ordered K₀.₅Li₀.₅CuBr₂ in #23, -1% uniaxial strain parallel to [010] | HSE06 | calculated minimum direct band gap: 4.328 eV
ScCu₄Al in #216 | PBEsol | DOS within ~0.2 eV of E_F: 0.179 states/eV per atom
Mg₂NbRh₄In in #123 | PBEsol (remark: doubtful: the average over energy may be far from the value at the Fermi level itself, and can even change the other way) | DOS within ~0.2 eV of E_F: 0.258 states/eV per atom
Sr₂Cu₂TiSe₅ in #12 | MACE-MPA-0 (machine-learned potential) | arithmetic mean of the Voigt and Reuss shear moduli: 22.66 GPa | E_VRH: 58.21 GPa | ν_H: 0.284 | longitudinal sound velocity v_l (polycrystalline): 3.774 km s⁻¹ | polycrystalline transverse sound velocity: 2.071 km s⁻¹ | Debye characteristic temperature from elastic data: 240.3 K
Ba2GaAl in R3m | vdW-DF3-opt2 | formation enthalpy: -0.32 eV/atom
PbSiCSn in #160 | HSE06 | calculated bandgap energy: 0.00 eV
CdAl₄As₄S in #160, biaxially strained by -0.5% in the (101̄0) plane | r²SCAN0 | calculated minimum direct band gap: 3.366 eV
ZnGa₂Te₂Se₂ in #5 | PBEsol | incompressibility: 39 GPa
Ba₄Te₃O in #221 | PET-OMAD-S (machine-learned potential) | incompressibility: 34 GPa
SnCSi in #44 | PBEsol (remark: without LO-TO splitting) | highest optical phonon frequency at Γ: 601 1/cm
AgCu in P4/nmm | PBEsol | in-plane ρλ product: 7.619 10⁻¹⁶ Ω m² | product of resistivity and electron mean free path along the c direction: 9.032 10⁻¹⁶ Ω m²
Nb₂Ti₂CN₃ in #6 | r2SCAN | ρ: 6.630 g cm⁻³ | mean NN distance: 2.178 angstrom | cell length a: 5.548 angstrom | unit cell dimension b: 2.960 angstrom | unit-cell edge length c: 5.809 angstrom | angle β between the conventional lattice vectors a and c: 118.2 deg
YAlCO in #186 | r2SCAN | formation enthalpy: -1.88 eV/atom
Mg2ScAg in F-43m | r2SCAN | electron-phonon coupling parameter: 0.224 | electron mean free path λ (300 K): 9.822 nm
YSeI in #59 | HSE06+D3 | mean atomic volume: 36.3 Å³ per atom
FeGa in Cmcm | vdW-DF-C09 (remark: not the ground state) | DOS within ~0.2 eV of E_F: 0.936 states/eV per atom | Fermi-surface average of v_F: 2.613 10⁵ m/s | spin polarisation of the electronic states near the Fermi level: -55.16 % | maximum spin magnetic moment on a single atom: 2.051 μB